Within r2SCAN, ScMgNO (P4/mmm) is found to have a lattice parameter a of 3.112 angstrom, a lattice constant c of 4.366 angstrom, a mass density of 3.899 g/cm^3, a mean distance to the closest neighbouring atom of 2.183 angstrom and a mean O–neighbor distance (6 nearest neighbors) of 2.195 angstrom. Within HSE06, SrBa2As2 (P-3m1) (+0.75% biaxial strain parallel to (0001)) is found to have a lattice parameter a of 5.494 angstrom, a lattice constant c of 7.031 angstrom, a mass density of 4.627 g/cm^3, a mean distance to the closest neighbouring atom of 3.291 angstrom, a shortest As–neighbor distance in the first coordination shell of 3.241 angstrom and a d_max from As to its first coordination shell of 3.573 angstrom. Within r2SCAN, AuVTi2 (Ama2) is found to have a lattice parameter a of 5.008 angstrom, a unit-cell parameter b of 7.074 angstrom, a lattice constant c of 7.046 angstrom, a mass density of 9.144 g/cm^3 and a mean distance to the closest neighbouring atom of 2.562 angstrom. Within r2SCAN, Ga7P3As3Sb (R3m) is found to have a lattice parameter a of 3.988 angstrom, a lattice constant c of 68.49 angstrom, a mass density of 4.898 g/cm^3 and a mean distance to the closest neighbouring atom of 2.411 angstrom. Within HSE06, Al2GaAs2Sb (Pm) is found to have a lattice parameter a of 7.153 angstrom, a unit-cell parameter b of 4.128 angstrom, a lattice constant c of 10.10 angstrom, a mass density of 4.401 g/cm^3, a mean distance to the closest neighbouring atom of 2.490 angstrom and a lattice parameter β (conventional cell) of 90.12 degrees. LiRh2Si (Fm-3m) was studied in r2SCAN, where its lattice parameter a equals 5.743 angstrom, its mass density equals 8.444 g/cm^3 and its mean distance to the closest neighbouring atom equals 2.487 angstrom. Cd2SSe (I41/amd) (+0.75% biaxial strain parallel to (001)) was studied in r2SCAN, where its lattice parameter a equals 5.618 angstrom, its lattice constant c equals 11.07 angstrom, its mass density equals 6.388 g/cm^3, its mean distance to the closest neighbouring atom equals 2.719 angstrom, its shortest Cd–neighbor distance in the first coordination shell equals 2.689 angstrom and its d_max from Cd to its first coordination shell equals 2.845 angstrom. CuLi4NCl2 (Immm) was studied in HSE06, where its lattice parameter a equals 3.648 angstrom, its unit-cell parameter b equals 5.909 angstrom, its lattice constant c equals 11.60 angstrom, its mass density equals 2.340 g/cm^3 and its mean distance to the closest neighbouring atom equals 2.078 angstrom. CoTiSi (P-62m) (under uniaxial strain of +1.2% in the [11-20] direction) was studied in r2SCAN, where its lattice parameter a equals 5.979 angstrom, its lattice constant c equals 3.689 angstrom, its mass density equals 5.842 g/cm^3, its mean distance to the closest neighbouring atom equals 2.399 angstrom, its shortest Si–neighbor distance in the first coordination shell equals 2.310 angstrom and its d_max from Si to its first coordination shell equals 2.609 angstrom. Mo3V3Sb2 (R32) was studied in r2SCAN, where its lattice parameter a equals 7.066 angstrom, its lattice constant c equals 8.635 angstrom, its mass density equals 9.129 g/cm^3 and its mean distance to the closest neighbouring atom equals 2.561 angstrom. Within HSE06+D3, PbBrI (R-3m) is found to have a lattice parameter a of 4.539 angstrom, a lattice constant c of 40.93 angstrom, a mass density of 5.649 g/cm^3, a mean distance to the closest neighbouring atom of 3.146 angstrom, a shortest I–neighbor distance in the first coordination shell of 3.229 angstrom and a d_max from I to its first coordination shell of 3.229 angstrom. Within r2SCAN, Ga3NP2 (I-4m2) (-1% uniaxial strain along [001]) is found to have a lattice parameter a of 3.663 angstrom, a lattice constant c of 15.11 angstrom, a mass density of 4.673 g/cm^3, a mean distance to the closest neighbouring atom of 2.190 angstrom, a shortest N–neighbor distance in the first coordination shell of 2.074 angstrom and a d_max from N to its first coordination shell of 2.074 angstrom. Within r2SCAN, Ga4InN2As3 (R3m) is found to have a lattice parameter a of 3.742 angstrom, a lattice constant c of 46.82 angstrom, a mass density of 5.671 g/cm^3, a mean distance to the closest neighbouring atom of 2.217 angstrom, a shortest As–neighbor distance in the first coordination shell of 2.353 angstrom and a d_max from As to its first coordination shell of 2.543 angstrom. ZnRu3V2 (P4/mmm) (under uniaxial strain of -0.8% in the [001] direction) was studied in r2SCAN, where its lattice parameter a equals 2.998 angstrom, its lattice constant c equals 8.891 angstrom, its mass density equals 9.779 g/cm^3, its mean distance to the closest neighbouring atom equals 2.542 angstrom, its shortest Zn–neighbor distance in the first coordination shell equals 2.640 angstrom and its d_max from Zn to its first coordination shell equals 2.998 angstrom. Nb2N (Pnnm) was studied in r2SCAN, where its lattice parameter a equals 4.915 angstrom, its unit-cell parameter b equals 5.424 angstrom, its lattice constant c equals 3.030 angstrom, its mass density equals 8.216 g/cm^3 and its mean distance to the closest neighbouring atom equals 2.162 angstrom. Experimentally, Nb2N (hexagonal, P63/mmc) has a density of 8.3 g/cm³. SnCa8GeP2 (I4/mmm) (P = 1 GPa) was studied in r2SCAN, where its lattice parameter a equals 7.039 angstrom, its lattice constant c equals 14.03 angstrom, its mass density equals 2.743 g/cm^3, its mean distance to the closest neighbouring atom equals 3.021 angstrom, its shortest Ca–neighbor distance in the first coordination shell equals 3.009 angstrom and its d_max from Ca to its first coordination shell equals 3.630 angstrom. Within r2SCAN, InZnTi4N2 (P-6m2) is found to have a lattice parameter a of 3.043 angstrom, a lattice constant c of 13.62 angstrom, a mass density of 6.077 g/cm^3, a mean distance to the closest neighbouring atom of 2.282 angstrom, a shortest N–neighbor distance in the first coordination shell of 2.078 angstrom and a d_max from N to its first coordination shell of 2.085 angstrom. Within r2SCAN+rVV10, SnZrHfSe6 (R3) is found to have a lattice parameter a of 6.578 angstrom, a lattice constant c of 18.76 angstrom, a mass density of 6.108 g/cm^3 and a mean distance to the closest neighbouring atom of 2.685 angstrom. Within PBEsol, MgNi2O3 (C2/m) is found to have a lattice parameter a of 5.091 angstrom, a unit-cell parameter b of 8.733 angstrom, a lattice constant c of 2.956 angstrom, a mass density of 5.878 g/cm^3, a mean distance to the closest neighbouring atom of 2.067 angstrom and a lattice parameter β (conventional cell) of 125.4 degrees. Within r2SCAN+D3(BJ), PtSSe (C2/m) (+2.4% biaxial strain in the (100) plane) is found to have a lattice parameter a of 11.26 angstrom, a unit-cell parameter b of 3.687 angstrom, a lattice constant c of 6.395 angstrom, a mass density of 7.771 g/cm^3, a mean distance to the closest neighbouring atom of 2.442 angstrom and a shortest Se–neighbor distance in the first coordination shell of 2.514 angstrom. Within r2SCAN, Al2RhPtIr2 (P4mm) is found to have a lattice parameter a of 2.903 angstrom, a lattice constant c of 9.883 angstrom, a mass density of 14.68 g/cm^3, a mean distance to the closest neighbouring atom of 2.574 angstrom and a mean Rh–neighbor distance (13 nearest neighbors) of 2.762 angstrom. Pd3PtSr2 (R-3m) was studied in r2SCAN, where its lattice parameter a equals 5.554 angstrom, its lattice constant c equals 13.55 angstrom, its mass density equals 9.491 g/cm^3, its mean distance to the closest neighbouring atom equals 2.925 angstrom, its shortest Sr–neighbor distance in the first coordination shell equals 3.236 angstrom and its d_max from Sr to its first coordination shell equals 3.412 angstrom. Within r2SCAN, α-ThSi2-type LaGe2 (I41/amd) is found to have a lattice parameter a of 4.303 angstrom, a lattice constant c of 15.62 angstrom, a mass density of 6.526 g/cm^3, a mean distance to the closest neighbouring atom of 2.794 angstrom, a shortest Ge–neighbor distance in the first coordination shell of 2.541 angstrom and a d_max from Ge to its first coordination shell of 2.554 angstrom. Experimentally, it has a = 4.321, c = 14.209 Å (α-ThSi2 type) and a density of 7.059 g/cm³ (α-ThSi2 type, pycnometric). Within r2SCAN, TiZrO4 (C2) (+3% biaxial strain parallel to (001)) is found to have a lattice parameter a of 5.704 angstrom, a unit-cell parameter b of 5.718 angstrom, a lattice constant c of 5.611 angstrom, a mass density of 4.226 g/cm^3, a mean distance to the closest neighbouring atom of 1.924 angstrom and a shortest O–neighbor distance in the first coordination shell of 1.850 angstrom. In experiments on unstrained TiZrO4 (orthorhombic, Pbcn), the density is 5.06 g/cm³.